Computed values

Compound  Space group  System  Theory  Result
TaNiGa  -  slab model of the (110) surface, thickness ~12 Å, Sn replacing the outermost Ga atoms  DFT (PBEsol)  mean distance to the nearest neighbour 2.487 Å; height between the outermost atoms 11.08 Å; distance from a replaced site to the nearest atom of the rest of the film 2.554 Å
tetragonal YbRu2Ge2(100) surface  No. 139  4.2 Å thick layer  r2SCAN meta-GGA  mean distance to the nearest neighbour 2.532 Å; distance between the film's outermost nuclei 2.851 Å; shortest distance between two atoms 2.457 Å
Ti3Al7  C2/m  (110) surface, 3.7 Å film  r2SCAN meta-GGA  mean distance to the nearest neighbour 2.667 Å; distance between the film's outermost nuclei 2.624 Å; shortest distance between two atoms 2.645 Å
monoclinic SbGaTe3  No. 11  nanosheet, 1-layer slab  HSE06+D3  mean distance to the nearest neighbour 2.660 Å; height between the outermost atoms 8.501 Å; lattice constant a 4.233 Å; lattice constant b 6.837 Å
GaVO4  C2/m  (001) surface, 12.4 Å film  HSE06 hybrid DFT  mean distance to the nearest neighbour 1.762 Å; distance between the film's outermost nuclei 10.79 Å; shortest distance between two atoms 1.623 Å
tetragonal AuAg2In(100) surface  No. 139  6.1 Å thick layer  r2SCAN meta-GGA  mean distance to the nearest neighbour 2.894 Å; distance between the film's outermost nuclei 4.382 Å; shortest distance between two atoms 2.815 Å
orthorhombic Ca2CdSbBi(100) surface  No. 36  9.3 Å thick layer  DFT (PBEsol)  mean distance to the nearest neighbour 2.940 Å; distance between the film's outermost nuclei 7.699 Å; shortest distance between two atoms 2.781 Å
rhombohedral Ga4AlAs4Sb(11-20) surface  No. 160  8.1 Å thick layer  HSE06 hybrid DFT  mean distance to the nearest neighbour 2.461 Å; distance between the film's outermost nuclei 7.254 Å; shortest distance between two atoms 2.426 Å
Sr2Ag2In  C2/c  (100) surface, 10.3 Å film  r2SCAN meta-GGA  mean distance to the nearest neighbour 2.982 Å; distance between the film's outermost nuclei 8.380 Å; shortest distance between two atoms 2.821 Å
hexagonal Mo4GaGeC2(11-20) surface  No. 187  4.6 Å thick layer  r2SCAN meta-GGA  mean distance to the nearest neighbour 2.185 Å; distance between the film's outermost nuclei 3.359 Å; shortest distance between two atoms 1.997 Å
tetragonal Th2Ge(101) surface  No. 140  6.9 Å thick layer  r2SCAN meta-GGA  mean distance to the nearest neighbour 3.058 Å; distance between the film's outermost nuclei 5.194 Å; shortest distance between two atoms 2.989 Å
Ir4Zn5  -  slab model of the (110) surface, approx. thickness: 11 Å, orientation: {100} (parent cubic basis), substitution: Li for outermost Zn  DFT (PBEsol)  mean distance to the nearest neighbour 2.588 Å; height between the outermost atoms 10.72 Å; distance from a replaced site to the nearest atom of the rest of the film 2.927 Å